{"compound": "ilmenite-type MnNiO3", "method": "r2SCAN+U", "largest atom-resolved magnetic moment [μB]": 2.57, "μ0M [T]": 0.25, "min(E_non-FM) − EFM [meV per magnetic atom]": -62.1, "lab value": "ordered moment 2.2 μB (for Mn, neutron diffraction), saturation magnetisation 0.126 T (ilmenite, 298 K)"}
{"compound": "TiMnN", "space_group": "P4/nmm", "method": "r²SCAN", "largest atom-resolved magnetic moment [μB]": 3.84, "μ0M [T]": 0.00, "Fermi-level spin polarization magnitude [%]": 0.00, "min(E_non-FM) − EFM [meV per magnetic atom]": -212.9}
{"compound": "Hf3GaN5", "space_group": "C2/m", "method": "r²SCAN", "density ρ [g/cm^3]": 9.87, "decomposition energy (negative if stable) [meV/atom]": 30, "E_coh [eV atom⁻¹]": 6.67}
{"compound": "PtMoO5", "space_group": "P-1", "system": "no spin", "method": "r2SCAN+rVV10", "computed E_gap [eV]": 0.07}
{"compound": "Bi4PoTe4Se", "space_group": "P2/m", "system": "start: HSE06", "method": "G0W0@HSE06 with spin-orbit coupling", "class margin from G₀W₀ quasiparticle energies [eV]": 0.31, "signed inversion gap at the G0W0 level (negative when bands are inverted) [eV]": -0.53, "lasting inversion energy from one-shot GW [eV]": -0.31}
{"compound": "RuZr2O6", "space_group": "I4/mmm", "method": "r²SCAN", "net spin moment [Bohr magnetons per atom]": 0.00}
{"compound": "FeTaC", "space_group": "P4/mmm", "method": "r²SCAN", "net spin moment [Bohr magnetons per atom]": 0.00}
{"compound": "VFeO3", "space_group": "R3c", "method": "r2SCAN+U", "spin-spiral energy gain over the lowest collinear state [meV per magnetic atom]": 0.0, "spin-spiral twist rate q [° per nm]": 0, "angle away from parallel or antiparallel alignment for the spiral's nearest rotating spins [deg]": 0.00}
{"compound": "WAlCaSr2N5", "space_group": "P-1", "method": "r²SCAN", "density ρ [g/cm^3]": 5.11, "E_coh [eV atom⁻¹]": 5.35}
{"compound": "BeGe2Sb2", "space_group": "C2/m", "method": "r2SCAN with spin-orbit coupling", "E_inv (r2SCAN, negative for inverted bands) [eV]": -0.03}
{"compound": "In3ScO6", "space_group": "P6/mmm", "method": "r²SCAN", "computed minimum direct band gap [eV]": 1.54}
{"compound": "AuK", "space_group": "Fm-3m", "system": "(110) face", "method": "r²SCAN", "E_surf [J m⁻²]": 0.22}
{"compound": "SrTiO5Te", "space_group": "P-1", "method": "r²SCAN", "E_f [eV atom⁻¹]": -2.49}
{"compound": "Al6Fe3MoSi2", "space_group": "C222", "system": "spin polarisation off", "method": "r²SCAN", "E_f [eV atom⁻¹]": -0.23}
{"compound": "AuGeP", "space_group": "Cc", "method": "r2SCAN+rVV10", "E_f [eV atom⁻¹]": -0.17}
{"compound": "rocksalt GeSe", "space_group": "Fm-3m", "system": "(100) face", "method": "PBEsol", "E_surf [J m⁻²]": 0.25}
{"compound": "Ga2Co2FeGe", "space_group": "Cmmm", "method": "revTPSS", "remark": "the magnetic order is undecided", "largest atom-resolved magnetic moment [μB]": 2.06, "μ0M [T]": 0.41, "Fermi-level spin polarization magnitude [%]": 24, "min(E_non-FM) − EFM [meV per magnetic atom]": 5}
{"compound": "Th5ErSm2La3O17", "space_group": "R3m", "method": "r2SCAN0", "remark": "4f levels left out", "computed E_gap [eV]": 0.00}
{"compound": "Mg2Bi2O5", "space_group": "Cmce", "system": "spin polarisation off", "method": "r2SCAN+U+rVV10", "average volume per atom [Å³ per atom]": 14.2}
{"compound": "o-B6S", "method": "diffusion Monte Carlo on cohesion (with LDA's fixed nodes)", "DMC atomization energy per atom [eV atom⁻¹]": 5.92}
{"compound": "GeRu2O7", "space_group": "C2/c", "method": "r2SCAN+U", "largest atom-resolved magnetic moment [μB]": 1.27, "μ0M [T]": 0.00, "min(E_non-FM) − EFM [meV per magnetic atom]": -315}
{"compound": "MgZnS2", "space_group": "I-42d", "system": "(110) surface", "method": "r2SCAN+rVV10", "E_surf [J m⁻²]": 0.72}
{"compound": "LaBi3O6", "space_group": "C2/c", "method": "r2SCAN+rVV10", "density ρ [g/cm^3]": 7.96, "decomposition energy (negative if stable) [meV/atom]": 27, "E_coh [eV atom⁻¹]": 4.85}
{"compound": "ScN", "space_group": "P63/mmc", "method": "r²SCAN", "density ρ [g/cm^3]": 4.29, "E_coh [eV atom⁻¹]": 6.46, "lab value": "ScN (Fm-3m): density 4.2 g/cm³; ScN (rock-salt, Fm-3m): cohesive energy 6.7 eV per atom"}